DFT (PBEsol) gives a (001)-oriented slab of AgMg₂Sr (≈13 Å thick, Mg → Li substitution at the outermost Mg sites) (remark: doubtful) a D(E) averaged from about 0.2 eV below to about 0.2 eV above E_F of 0.640 states/eV per atom.

r2SCAN+SOC predicts that the (100) surface of Sr2Pd2Ag [P4/mbm] (11.1 Å film) has a D(E) averaged from about 0.2 eV below to about 0.2 eV above E_F of 0.382 states/eV per atom.

HSE06 hybrid DFT predicts that a (1 0 0)-oriented SnZn₂Ag₂ surface [#127] (film thickness 7.8 Å) (remark: doubtful) has a D(E) averaged from about 0.2 eV below to about 0.2 eV above E_F of 0.282 states/eV per atom.

DFT (PBEsol) predicts that a (0 0 1)-oriented CoMn₃Si surface [#198] (film thickness 11.9 Å) (remark: doubtful: the cells may be in different spin or electronic states, so their differences needn't come from the stated change) has a D(E) averaged from about 0.2 eV below to about 0.2 eV above E_F of 1.058 states/eV per atom and a spin polarization near the Fermi level of 6.25 %.

r2SCAN+SOC gives a (1 0 0)-oriented In₂Pd₃Sb surface [#63] (film thickness 12.2 Å) a D(E) averaged from about 0.2 eV below to about 0.2 eV above E_F of 0.499 states/eV per atom.

DFT (PBEsol) predicts that HfNbCSn [P-3m1] has a D(E) averaged from about 0.2 eV below to about 0.2 eV above E_F of 0.350 states/eV per atom, a G_Hill of 94.98 GPa, a Hill-averaged Young's modulus of 238.5 GPa, a c11 of 270.4 GPa, a c12 of 90.40 GPa and a c13 of 116.6 GPa.

DFT (PBEsol) gives the (10-11) surface of SnSb3 [R-3m] (12.3 Å film) (remark: doubtful) a D(E) averaged from about 0.2 eV below to about 0.2 eV above E_F of 0.380 states/eV per atom.

DFT (PBEsol) predicts that a (1 0 0)-oriented NiCoTa surface [#107] (film thickness 4.7 Å) (remark: doubtful) has a D(E) averaged from about 0.2 eV below to about 0.2 eV above E_F of 1.091 states/eV per atom.

optB88-vdW predicts that NbZr₂HfN₄ [#166] has a D(E) averaged from about 0.2 eV below to about 0.2 eV above E_F of 0.355 states/eV per atom.

HSE12s gives a (1 0 0)-oriented Ga₂HfY₂ surface [#127] (film thickness 7.3 Å) a D(E) averaged from about 0.2 eV below to about 0.2 eV above E_F of 0.818 states/eV per atom.

DFT (PBEsol) predicts that a (110)-oriented slab of Au₄MnY (≈8 Å thick, Au → Ag substitution at the outermost Au sites) has a D(E) averaged from about 0.2 eV below to about 0.2 eV above E_F of 0.554 states/eV per atom and a maximum local spin moment of 4.089 μB.

r2SCAN+SOC predicts that a (1 1 0)-oriented PdPtZrSc surface [#216] (film thickness 4.6 Å) has a D(E) averaged from about 0.2 eV below to about 0.2 eV above E_F of 0.804 states/eV per atom.

r2SCAN+rVV10 predicts that a (101̄0)-oriented Rh₃MgCa₂ surface [#194] (film thickness 14.2 Å) has a D(E) averaged from about 0.2 eV below to about 0.2 eV above E_F of 0.769 states/eV per atom.

r2SCAN-L predicts that Ag₈Sc [#139] has a D(E) averaged from about 0.2 eV below to about 0.2 eV above E_F of 0.466 states/eV per atom.

r2SCAN meta-GGA gives a (101̄0)-oriented InPd₃Hf₂ surface [#164] (film thickness 8.0 Å) a D(E) averaged from about 0.2 eV below to about 0.2 eV above E_F of 0.690 states/eV per atom.

DFT (PBEsol) gives a (001)-oriented slab of Ga₃Pd₂Mg₂ (approximately 12 Å thick, indexed in the ordered unit cell, with Al on the outermost Ga sites) a D(E) averaged from about 0.2 eV below to about 0.2 eV above E_F of 0.347 states/eV per atom.

r2SCAN+rVV10 gives a sheet of W2SeTe3 [Pm] (1 layer) a D(E) averaged from about 0.2 eV below to about 0.2 eV above E_F of 0.158 states/eV per atom.

r2SCAN+SOC predicts that a (1 1 0)-oriented PdRh₄Ta₅ surface [#123] (film thickness 8.0 Å) has a D(E) averaged from about 0.2 eV below to about 0.2 eV above E_F of 0.942 states/eV per atom.

HSE06 hybrid DFT predicts that a (1 1 0)-oriented Au₂Y₃Ge₄ surface [#12] (film thickness 8.0 Å) has a D(E) averaged from about 0.2 eV below to about 0.2 eV above E_F of 0.144 states/eV per atom.

rev-vdW-DF2 predicts that a (1 0 0)-oriented SnAu₃Pd₄ surface [#139] (film thickness 8.4 Å) (remark: doubtful) has a D(E) averaged from about 0.2 eV below to about 0.2 eV above E_F of 0.387 states/eV per atom.

DFT-LDA gives the (0001) surface of Cu2Sn3 [R-3c] (5.2 Å film) a D(E) averaged from about 0.2 eV below to about 0.2 eV above E_F of 0.452 states/eV per atom.

HSE06 hybrid DFT predicts that a (0 1 0)-oriented FeMnSc₂CGe₂ surface [#8] (film thickness 3.7 Å) has a D(E) averaged from about 0.2 eV below to about 0.2 eV above E_F of 0.270 states/eV per atom, a spin polarization near the Fermi level of 62.05 % and a maximum local spin moment of 2.871 μB.

r2SCAN meta-GGA predicts that a (1 0 0)-oriented Ga₂MoTi₃ surface [#65] (film thickness 8.5 Å) has a D(E) averaged from about 0.2 eV below to about 0.2 eV above E_F of 0.952 states/eV per atom.

r2SCAN meta-GGA predicts that a (112̄0)-oriented Cd₂Gd surface [#191] (film thickness 4.9 Å) has a D(E) averaged from about 0.2 eV below to about 0.2 eV above E_F of 0.984 states/eV per atom, a spin polarization near the Fermi level of 26.43 % and a maximum local spin moment of 7.785 μB.

mBEEF predicts that Rh₃Cr [#194] has a D(E) averaged from about 0.2 eV below to about 0.2 eV above E_F of 1.047 states/eV per atom, a spin polarization near the Fermi level of 32.40 % and a maximum local spin moment of 2.916 μB.

optB86b-vdW predicts that a (0 0 1)-oriented MnScGe surface [#129] (film thickness 13.4 Å) has a D(E) averaged from about 0.2 eV below to about 0.2 eV above E_F of 0.557 states/eV per atom, a spin polarization near the Fermi level of -32.47 % and a maximum local spin moment of 2.026 μB.

r2SCAN+SOC predicts that a (1 0 0)-oriented ScYSb surface [#129] (film thickness 6.4 Å) has a D(E) averaged from about 0.2 eV below to about 0.2 eV above E_F of 1.269 states/eV per atom.

HSEsol predicts that a (100)-oriented slab of In₅Nb₂ (≈10 Å thick, In → Al substitution at the outermost In sites) has a D(E) averaged from about 0.2 eV below to about 0.2 eV above E_F of 0.507 states/eV per atom.

HSEsol gives a (001)-oriented slab of Zr₃As₂ (≈10 Å thick, Zr → Ta substitution at the outermost Zr sites) a D(E) averaged from about 0.2 eV below to about 0.2 eV above E_F of 0.489 states/eV per atom.

HSE06 hybrid DFT predicts that Al₃PtMg₃Ge₂ [#189] has a D(E) averaged from about 0.2 eV below to about 0.2 eV above E_F of 0.180 states/eV per atom.

DFT (PBEsol) gives a (0 0 1)-oriented AlCu₂Ag surface [#59] (film thickness 14.0 Å) a D(E) averaged from about 0.2 eV below to about 0.2 eV above E_F of 0.287 states/eV per atom.

DFT (PBEsol) predicts that a (1 0 0)-oriented CrB-type YGe surface [#63] (film thickness 10.6 Å) has a D(E) averaged from about 0.2 eV below to about 0.2 eV above E_F of 0.755 states/eV per atom.